Calculated properties

formula & symmetry & system & functional & cell parameter a [angstrom] & unit-cell edge length b [angstrom] & c-axis lattice parameter [angstrom] & mean dopant–neighbour distance over the 2 closest atoms [angstrom] & lattice volume change on a per-atom basis [%] \\
\hline
Si2GeO6 & C2 & N_{O} center (site 1 of 3), 16.7% N & DFT (PBE) & 8.849 & 5.071 & 5.605 & 1.780 & 2.372 \\